{"formula": "K2 S4 Zn3", "sg": "No. 72", "xc": "r2SCAN meta-GGA", "crystal density [g/cm^3]": 3.26, "formation energy ΔE_cp relative to the most competing phases [meV/atom]": -4, "crystal binding energy relative to isolated atoms [eV atom⁻¹]": 3.14}
{"formula": "H2 O6 P2 Rb1 Sc1", "sg": "No. 164", "xc": "r2SCAN meta-GGA", "computed direct band gap [eV]": 4.98}
{"formula": "AlN: AlN with 1 C and 2 O added, and 2 N removed, structure aca7c9", "xc": "PBEsol", "net change in energy since the start [eV]": -1.54}
{"formula": "Cs1 Mo1 Na1 O4", "sg": "No. 82", "xc": "r2SCAN meta-GGA", "atomic volume [Å3/atom]": 22.3}
{"formula": "Chevrel-phase ErMo6Se8", "xc": "r2SCAN meta-GGA", "atomic volume [Å3/atom]": 20.4}
{"formula": "SiC: 4H-SiC with 1 N added, and 1 C and 1 Si removed, in charge state −1, structure 9d6f24", "xc": "PBEsol", "net change in energy since the start [eV]": -0.33}
{"formula": "PbMg2I6", "sg": "P-31m", "case": "(0001) surface", "xc": "r²SCAN+rVV10", "surface energy γ [J m⁻²]": 0.09}
{"formula": "Ru: the Ru(0001) surface with 1 N, 1 O, 1 Ru and 1 H added, structure 444357", "xc": "PBEsol", "net change in energy since the start [eV]": -0.01}
{"formula": "three-coordinate oxygen vacancy neighboring tin and niobium in the polar HfO2 polymorph at a relative chemical potential Δμ(O) of −2 eV", "xc": "r²SCAN (Freysoldt)", "energy depth of the first captured electron [eV]": 3.05, "first-electron optical trap depth [eV]": 4.44, "E_bind [eV]": -0.0113}
{"formula": "Ba2 Ni1 Si3", "sg": "No. 189", "case": "(10-10) slab, no spin", "xc": "r2SCAN meta-GGA", "surface energy γ [J m⁻²]": 0.75}
{"formula": "Ca1 Pt1", "sg": "No. 221", "case": "(110) slab", "xc": "r2SCAN meta-GGA", "workfunction [eV]": 3.32}
{"formula": "NiSi2-contacted silicon with a type-B interface and 1/3 As occupancy of plane 0 at a doping level of 3×10²⁰/cm³", "xc": "GGA-PBEsol", "interfacial work of separation [J m⁻²]": 2.43}
{"formula": "SrPo", "sg": "Fm-3m", "xc": "r²SCAN+rVV10", "crystal density [g/cm^3]": 6.23, "formation energy ΔE_cp relative to the most competing phases [meV/atom]": -368, "crystal binding energy relative to isolated atoms [eV atom⁻¹]": 3.96, "experiment": "density 6.3 g/cm³ (halite type)"}
{"formula": "Pd1 Te2", "sg": "No. 164", "xc": "vdW-DF-cx", "total magnetic moment per atom [Bohr magnetons per atom]": 0.00}
{"formula": "Cr1 Ir1", "sg": "No. 51", "case": "(001) slab, no spin", "xc": "GGA-PBE", "workfunction [eV]": 5.00}
{"formula": "Ba3 Ca2 N6 Si2", "sg": "No. 15", "xc": "r2SCAN meta-GGA", "E_form [eV atom⁻¹]": -1.23}